Calculated properties

With mBJ, we obtain for the sodium yttrium indium selenide Na₂YInSe₄ (P2/m, no. 10) a computed E_gap of 1.8 eV. With r²SCAN+SOC, we obtain for the calcium indium arsenide CaInAs (P4/nmm, no. 129) (remark: doubtful: it includes the strain energy of another functional's geometry) a heat of formation of -0.9 eV atom⁻¹. With HSE06, we obtain for a (101)-oriented surface of vanadium boride V₃B₂ (P4/mbm, no. 127) (5.3 Å thick) a WF of 3.8 eV. Calculations on HfTiPt2Se8 (C2) with HSE06+D3(BJ) yield a computed minimum direct energy gap of 1.225 eV. With r²SCAN+D3(BJ), we obtain for Ca₆S₂OCl₆ (P-31m, no. 162) a mean atomic volume of 24 Å³ per atom. Calculations on a Na-on-Sr substitution (Na_{Sr}) in ordered Sr₀.₁₂₅Ca₀.₈₇₅ (Fm-3m, no. 225) (1 out of 4) with r²SCAN-L (remark: doubtful: it includes the strain energy of another functional's geometry) yield an energy of substitution of 0.1 eV. Calculations on IrAsTe (P2₁/c, no. 14) with LDA (remark: doubtful: it includes the strain energy of another functional's geometry) yield a heat of formation of -0.4 eV atom⁻¹. With r²SCAN+SOC, we obtain for a neutral Au-on-Pd antisite (site 4 of 5) in Pd14AuBi (P4/mmm) (32-atom cell, from the pure elements) (remark: doubtful: it includes the strain energy of another functional's geometry) a formation energy E_f of -0.3 eV. With r2SCAN, we obtain for the (010) surface of NiPS (P21/c) (10.9 Å film) a computed E_gap of 0.0 eV. Calculations on a (10-10)-oriented surface of Mg-Y-Al compound MgYAl₄ (P-3m1, no. 164) (9.5 Å thick) with r²SCAN+rVV10+SOC yield a computed E_gap of 0.0 eV. Calculations on CaO₂ (calcium dioxide) (Immm, no. 71) with HISS yield a Voigt–Reuss–Hill shear modulus of 49.60 GPa, a modulus of elasticity (Hill average) of 128.4 GPa, a Poisson's ratio νH in the Hill approximation of 0.294, a polycrystalline longitudinal elastic wave velocity vl of 7.327 km/s, a polycrystalline shear wave velocity of 3.958 km/s and a Debye characteristic temperature from elastic data of 565.2 K. Calculations on a (100)-oriented surface of CoGe (cobalt monogermanide) (Pnma, no. 62) (5.4 Å thick) with SevenNet-l3i5 (machine-learned potential) yield a surface energy of 1.8 J/m².